Within r²SCAN+rVV10, the reaction F* + MoOCl4 → MoOFCl4* (bound by one of its O in the place of that F) on F-terminated amorphous SiO2 (4.1 F nm⁻²) (1.45 nm² supercell) (remark: not checked against measurements; one patch of a glass that a learned potential made; the slab has a lower form) is found to have a reaction energy before product desorption, relative to the separated reactants of 0.10 eV.
The reaction Ru(EtCp)* + H2 → RuH* + EtCpH on Si(100)-(2×1), with one H on each dimer atom, carrying the product of Si-H* + Ru(EtCp)(dmpd) → Si-Ru(EtCp)* + Hdmpd (1.18 nm² supercell) was studied in r²SCAN+rVV10 (remark: not checked against measurements; other bonds change too; the reference surface relaxed to a lower form), where its reaction energy before product desorption, relative to the separated reactants equals -1.08 eV, its overall reaction energy, separated reactants to separated products equals 1.35 eV and its E_des of the gaseous product equals 2.43 eV.
Within HSE06-D3(BJ)//r²SCAN+rVV10, the reaction [C4H9S]* + HfCpCl3 → Cl* + [C4H9S]Hf(C5H5)Cl2 (HfCpCl3 = trichloro(cyclopentadienyl)hafnium) at a full inhibitor layer of butanethiol (bound by BuSH + OH* → C4H9S* + H2O; 3.3 per nm²) on amorphous HfO2 with 6.7 OH per nm² (1.19 nm² cell) (remark: not checked against measurements; in the adsorbed product the ligand only bridges to the surface; one patch of a glass that a learned potential made) is found to have a reaction energy before product desorption, relative to the separated reactants of -0.67 eV.
Within rev-vdW-DF2//r²SCAN+rVV10, the reaction [C6H6N]* + SiH3(NSi2H6) → NSi2H6* + [C6H6N]SiH3 at a full inhibitor layer of aniline (bound by aniline → C6H6N* + ½ H2; 4.5 per nm²) on pristine (100) surface of TiN (1.78 nm² supercell) (remark: not checked against measurements; other bonds change too) is found to have a reaction energy before product desorption, relative to the separated reactants of 2.20 eV and an overall reaction energy, separated reactants to separated products of 0.86 eV.
Within rev-vdW-DF2//r²SCAN+rVV10, the reaction [C4H9S]* + Hf(NMe2)4 → NMe2* + [C4H9S]Hf(NMe2)3* (Hf(NMe2)4 = tetrakis(dimethylamido)hafnium) at a full inhibitor layer of butanethiol (bound by BuSH → C4H9S* + ½ H2; 5.9 per nm²) on clean Cu(100) (1.01 nm² supercell) (remark: not checked against measurements; a product has no bond to the surface, and might desorb; a surface atom is drawn up, over an unknown barrier) is found to have a reaction energy before product desorption, relative to the separated reactants of 1.35 eV.
The reaction O-H* + HfCl4 → O-HfCl3* + HCl at a full inhibitor layer of pyridine (bound by pyridine → C5H4N* + H*; 2.0 per nm²), less one molecule per cell, on amorphous MoO3 with an OH density of 4.1 nm⁻², as a model of native Mo oxide (1.46 nm² supercell) was studied in optB88-vdW//r²SCAN+rVV10 (remark: not checked against measurements; one patch of a glass that a learned potential made), where its overall reaction energy, separated reactants to separated products equals -0.98 eV.
The reaction Hf(NMe2)4 → C8H23HfN4* + H* (by C-H scission; Hf(NMe2)4 = tetrakis(dimethylamido)hafnium) at a full inhibitor layer of pinacolborane (bound by HBpin → BC6H12O2* + ½ H2; 2.7 per nm²) on bare W(110) (1.48 nm² cell) was studied in optB88-vdW//r²SCAN+rVV10 (remark: not checked against measurements; a product has no bond to the surface, and might desorb), where its reaction energy before product desorption, relative to the separated reactants equals -0.02 eV.
Within r²SCAN+rVV10, the reaction Ru(tmm)(CO)3 → Ru(tmm)(CO)2* + CO* (Ru(tmm)(CO)3 = tricarbonyl(trimethylenemethane)ruthenium) at a full inhibitor layer of butylamine (bound by BuNH2 → C4H10N* + ½ H2; 2.5 per nm²) on bare Ru(0001) (1.57 nm² cell) (remark: not checked against measurements; the inhibitors move aside, over an unknown barrier) is found to have a reaction energy before product desorption, relative to the separated reactants of -3.54 eV.
Within HSE06-D3(BJ)//r²SCAN+rVV10, the reaction [C6H5O]* + MoCl5 → Cl* + [C6H5O]MoCl4 at a full inhibitor layer of phenol (bound by phenol → C6H5O* + H*; 1.7 per nm²) on amorphous Si3N4 surface with 4.3 NH2 nm⁻² and 4.3 NH nm⁻² (1.16 nm² supercell) (remark: not checked against measurements; its edge-sharing tetrahedra may be unusually reactive; its electronic state is in doubt; one patch of a glass that a learned potential made; the slab has a lower form) is found to have a reaction energy before product desorption, relative to the separated reactants of -1.01 eV.
Within optB88-vdW//r²SCAN+rVV10, the reaction MoO2Cl2 → MoOCl2(H)* + O* (in which the surface's Si-Ge bond parts, with what it took from the surface in brackets, with further changes of bonds) on Si0.5Ge0.5(100):OH,H with OH on Si and H on Ge in each dimer, alternating sides along the row (1.22 nm² supercell) (remark: not checked against measurements; one random arrangement of the alloy; other bonds change too) is found to have a reaction energy before product desorption, relative to the separated reactants of -1.54 eV.